When Pt3Pd5Ge4Si4 (space group #6) is calculated with DFT-r2SCAN (remark: doubtful: it includes the strain energy of another functional's geometry), the Pt2GeSi–Pd2GeSi mixing energy (Pm endmembers as reference) is -15.46 meV per atom.